DFT results

CoNiCu₂ (No. 99)
functional: DFT (PBE)
total magnetic moment per atom: 0.52 μB per atom

calcite-type GaBO₃, +1.2% biaxial strain parallel to (0001)
functional: DFT (PBEsol)
total energy per atom referenced to zero strain: 3.538 meV per atom
half-trace of the in-plane stress tensor (compression negative): 5.792 GPa

Pb₂ZrTiO₆ (No. 99)
functional: rVV10
theoretical direct band gap: 2.764 eV

CuScAsCl, nanosheet
functional: DFT (PBE)
remark: doubtful
workfunction: 3.69 eV

tetragonal Ruddlesden-Popper Sr3Hf2O7 (I4/mmm), -0.8% biaxial strain in the (001) plane
functional: MACE-MPA-0+D3(BJ) (machine-learned potential)
cell volume per atom: 14.5 Å³ per atom

SnSiGe₂O₈ (No. 10), under +3.38% shear between [001] and [010]
functional: rigid-ion Morse (force field)
remark: without LO-TO splitting
ω_max(Γ): 960 cm^-1

MgSiP2 (R-3m)
functional: r2SCAN meta-GGA
remark: doubtful: it includes the strain energy of another functional's geometry
heat of formation: -0.23 eV atom⁻¹

InAl₄Sb₅ (No. 160), at p = 1 GPa
functional: r2SCAN meta-GGA
remark: doubtful: two programs disagree under PBEsol
electron band mass: 0.30 mₑ